Crystal  Theory  r2SCAN electron-phonon resistivity at room temperature in the lowest-resistivity direction [uOhm cm]  Resistivity anisotropy ρ_max/ρ_min (r2SCAN)  Phonon-limited resistivity at 77 K from the Ziman formula (r2SCAN) [uOhm cm]  Phonon-limited (1/ρ)(dρ/dT) at room temperature from r2SCAN [% per K]  Drude momentum relaxation time at room temperature calculated with r²SCAN [fs]  Intraband plasma energy at the r2SCAN level [eV]
fluorite-type Al2Au  r²SCAN  5.99  1  0.74  0.389  13.7  7.72